formula & space group & case & theory & frequency below which heat is carried (50%) [cm-1] & frequency below which heat is carried (90%) [cm-1] \\
\hline
FeSi-type osmium monosilicide & P2$_1$3, No. 198 & temperature: 600 K & r2SCAN & 74 & 161 \\
SrScO(AsO4) & C2/c & at 600 K & r2SCAN & 90 & 593 \\
LiCaBi & Pnma & at 600 K & r²SCAN+rVV10 & 38 & 71 \\
Gd$_2$IrO$_6$ & P2$_1$2$_1$2$_1$, No. 19 & temperature: 300 K & r2SCAN & 43 & 91 \\
CaIrO$_3$ (calcium iridate) & Pnma, No. 62 & temperature: 600 K & r2SCAN & 73 & 203 \\
TiOBr & Pmmn & at 600 K & r²SCAN+U+rVV10 & 87 & 492 \\
K$_2$Mg$_2$Si$_2$O$_7$ & P$\bar{3}$1m, No. 162 & temperature: 600 K & r2SCAN & 112 & 464 \\
BaBAsS$_4$ & Pnma, No. 62 & temperature: 300 K & r²SCAN+rVV10 & 37 & 100 \\
GaTiSbO$_6$ & P4$_2$nm, No. 102 & temperature: 600 K & r2SCAN & 87 & 246 \\
SrGa$_4$O$_7$ & Pmn2$_1$, No. 31 & temperature: 300 K & r2SCAN & 73 & 364 \\
Ba$_2$MgZrS$_5$ & Cmc2$_1$, No. 36 & temperature: 300 K & r²SCAN+rVV10 & 39 & 112 \\
MgMo2O5 & Cmcm & at 600 K & r²SCAN+U & 73 & 452 \\